Computed values

Crystal  Symmetry  lab value  Theory  Remark  Result
SrIrO4  #15  -  r²SCAN  -  largest atomic moment 0.92 μB; magnetisation 0.00 T; lead of parallel spins over the best other order -146 meV per magnetic atom
europium hafnate pyrochlore  -  -  HSE06  the magnetic order is undecided  largest atomic moment 5.90 μB; magnetisation 0.95 T; lead of parallel spins over the best other order 0.0 meV per magnetic atom
Sc3As  Cmcm  -  r²SCAN  the magnetic order is undecided  largest atomic moment 0.23 μB; magnetisation 0.12 T; size of the spin polarisation at Fermi level 12 %; lead of parallel spins over the best other order 2 meV per magnetic atom
L21 Co2FeGe  -  saturation moment per atom 1.48 μB (Heusler)  r²SCAN  -  largest atomic moment 3.12 μB; magnetisation 1.51 T; size of the spin polarisation at Fermi level 100 %; lead of parallel spins over the best other order 179 meV per magnetic atom
nickelous nitrate  #15  -  r2SCAN+U+rVV10  -  largest atomic moment 1.69 μB; magnetisation 0.00 T; lead of parallel spins over the best other order -6 meV per magnetic atom
cubic Laves phase YCo2  -  YCo2 (amorphous): saturation moment per atom 1.07 μB (approximate, moment per Co atom)  r²SCAN  -  largest atomic moment 1.47 μB; magnetisation 0.50 T; size of the spin polarisation at Fermi level 75 %; lead of parallel spins over the best other order 35 meV per magnetic atom
YSc2PbN  #123  -  r²SCAN  the magnetic order is undecided  largest atomic moment 0.05 μB; magnetisation 0.03 T; size of the spin polarisation at Fermi level 4 %; lead of parallel spins over the best other order 0.9 meV per magnetic atom
Ni15O16  R-3m  -  r²SCAN  the magnetic order is undecided  largest atomic moment 1.59 μB; magnetisation 0.00 T; size of the spin polarisation at Fermi level 100 %; lead of parallel spins over the best other order -127 meV per magnetic atom
CuTa12Mo11O48  #69  -  r2SCAN+U  the magnetic order is undecided  largest atomic moment 1.73 μB; magnetisation 0.00 T
NiRh3O8  #3  -  r²SCAN  -  largest atomic moment 0.86 μB; magnetisation 0.29 T; size of the spin polarisation at Fermi level 88 %; lead of parallel spins over the best other order -22 meV per magnetic atom
Li2Fe2O3  #5  -  r2SCAN+U+rVV10  -  largest atomic moment 3.39 μB; magnetisation 0.00 T; lead of parallel spins over the best other order -26 meV per magnetic atom
BaLa3Al4O12  #229  -  r²SCAN  the magnetic order is undecided  largest atomic moment 0.08 μB; magnetisation 0.05 T; size of the spin polarisation at Fermi level 75 %